| Formula | Case | Theory | Remark | Result |
|---|---|---|---|---|
| F⁻-induced Si–O bond scission in the SiO2 model cluster Si(OH)F2-OSiH3 in water | microsolvated by 2 extra waters, 1 mol/L etchant, associative route | LC-ωPBE-D3(BJ)/SMD//B3LYP-D4 | this method missed its lab check | Gibbs energy barrier at 25 °C (largest rise from the reactants or any minimum reached first) 70.0 kJ/mol; log10 of the Eyring rate per bond in s⁻¹ (25 °C, 1 mol/L of etchant) 0.5 |
| the aqueous cleavage of the Si-O bond of Si(CH3)3-OSiH3 (a cluster model of a low-k organosilicate) by F⁻ with NH4⁺ | 3 further explicit waters, etchant at 1 mol/L, its parts already together, associative path | ωB97M-V/C-PCM//B3LYP-D4 | this method missed its lab check | Gibbs energy barrier at 25 °C (largest rise from the reactants or any minimum reached first) 83.1 kJ/mol; log10 of the Eyring rate per bond in s⁻¹ (25 °C, 1 mol/L of preassociated etchant) -1.8 |
| HF-induced splitting of Sc(OH)2(H2O)-OSc(OH)2(H2O) (Sc2O3 model cluster) at its Sc–O bond under aqueous conditions | with 3 extra explicit water molecules and 1 M etchant, route where the new group first attaches to the metal | r2SCAN-D4/SMD//B3LYP-D4 | this method missed its lab check; the metal has fewer neighbors than in many solids, so may react far more easily than its film; the metal may hold too few waters; ωB97M-V's barriers on metals are below measured ones; forms with a further bridge, which can be much lower, were left out | Gibbs energy barrier at 25 °C (largest rise from the reactants or any minimum reached first) 48.3 kJ/mol; log10 of the Eyring rate per bond in s⁻¹ (25 °C, 1 mol/L of etchant) 4.3 |
| wet-etch step in which aqueous HF2⁻ breaks the Ge-Si bond of the SiGe cluster model Ge(SiH3)2F-SiH3 | explicit solvation by 3 extra waters, 1 molar etchant, direct channel, not via an adduct | ωB97M-V/C-PCM//B3LYP-D4 | this method missed its lab check; ωB97M-V's barriers for Ge and SiGe are far above those from measured etch rates | Gibbs energy barrier at 25 °C (largest rise from the reactants or any minimum reached first) 153.8 kJ/mol; log10 of the Eyring rate per bond in s⁻¹ (25 °C, 1 mol/L of etchant) -14.2 |
| reaction in which HF, acting with the H3O⁺ cation, splits the Y–O bond of Y(OH)2(H2O)–OSi(OH)3 (a cluster model of yttrium silicate) in water | alternative to the lowest reaction path found, bond from metal to entering group formed first, 3 extra explicit waters, c(etchant) = 1 mol/L, etchant fragments already together | r2SCAN-D4/SMD//B3LYP-D4 | this method missed its lab check; the metal has fewer neighbors than in many solids, so may react far more easily than its film; the metal may hold too few waters; ωB97M-V's barriers on metals are below measured ones; forms with a further bridge, which can be much lower, were left out | Gibbs energy barrier at 25 °C (largest rise from the reactants or any minimum reached first) 48.5 kJ/mol |
| the aqueous cleavage of the Si-N bond of SiF3-NH2 (a cluster model of silicon nitride) by acid hydrolysis with H3O⁺ | 3 further explicit waters, etchant at 1 mol/L, associative path | DLPNO-CCSD(T)/CBS//B3LYP-D4 plus ωB97M-V/SMD solvation | this method missed its lab check; probably too high, as the hydronium must stay beside the bond; ωB97M-V's Si-N barriers are far below those from measured etch rates | Gibbs energy barrier at 25 °C (largest rise from the reactants or any minimum reached first, even off the path) 61.8 kJ/mol; log10 of the Eyring rate per bond in s⁻¹ (25 °C, 1 mol/L of etchant) 2.0 |
| the aqueous cleavage of the Ge-Si bond of Ge(SiH3)F2-SiH3 (a cluster model of SiGe) by HF2⁻ | 3 further explicit waters, etchant at 1 mol/L, an alternative to the lowest path found, associative path | ωB97M-V/C-PCM//B3LYP-D4 | this method missed its lab check; ωB97M-V's barriers for Ge and SiGe are far above those from measured etch rates | Gibbs energy barrier at 25 °C (largest rise from the reactants or any minimum reached first) 147.7 kJ/mol |
| Si–C bond cleavage in the SiC or SiCO cluster model SiF3-CH(SiH3)2 by OH⁻ in aqueous solution | microsolvated by 3 extra waters, 1 mol/L etchant, associative route | DLPNO-CCSD(T)/CBS//B3LYP-D4 plus ωB97M-V/SMD solvation | this method missed its lab check | Gibbs energy barrier at 25 °C (largest rise from the reactants or any minimum reached first) 125.0 kJ/mol; log10 of the Eyring rate per bond in s⁻¹ (25 °C, 1 mol/L of etchant) -9.1 |
| ethylenediamine-assisted reaction SiF3-OSi(OH)3 + H2O (aq, Si-O cleavage, SiO2 cluster model) | microsolvated by 3 extra waters, 1 mol/L etchant, associative route | ωB97M-V/C-PCM//B3LYP-D4 | this method missed its lab check | Gibbs energy barrier at 25 °C (largest rise from the reactants or any minimum reached first) 41.7 kJ/mol; log10 of the Eyring rate per bond in s⁻¹ (25 °C, 1 mol/L of etchant) 5.5 |
| Si–O bond-breaking reaction of Si(OH)2F-OSiH3 (SiO2 cluster model) in water with NH2OH as the O-nucleophile | extra explicit waters: 3, etchant: 1 M, mechanism: associative, path: alternative to the lowest found | r2SCAN-D4/SMD//B3LYP-D4 | this method missed its lab check | Gibbs energy barrier at 25 °C (largest rise from the reactants or any minimum reached first) 73.4 kJ/mol |
| Si-N hydrolysis step in acidic wet etching of SiCN (modeled by the Si(OH)3-NHCH3 cluster) with aqueous H3O⁺ | microsolvated by 3 extra waters, 1 mol/L etchant, associative route | PBE0-D3(BJ)/SMD//B3LYP-D4 | this method missed its lab check; ωB97M-V's Si-N barriers are far below those from measured etch rates | Gibbs energy barrier at 25 °C (largest rise from the reactants or any minimum reached first) 38.5 kJ/mol; log10 of the Eyring rate per bond in s⁻¹ (25 °C, 1 mol/L of etchant) 6.1 |
| attack of HF2⁻ in water that breaks the Si-Si bond of Si(OSiH3)(SiH3)2-SiH3 (a model cluster for native-oxide-covered silicon) | explicit solvation by 3 extra waters, 1 molar etchant, direct channel, not via an adduct | PBE0-D3(BJ)/SMD//B3LYP-D4 | this method missed its lab check; B3LYP-D4 and ωB97M-V disagree, so the saddle may be misplaced; a lower path may exist | Gibbs energy barrier at 25 °C (largest rise from the reactants or any minimum reached first) 103.4 kJ/mol; log10 of the Eyring rate per bond in s⁻¹ (25 °C, 1 mol/L of etchant) -5.3 |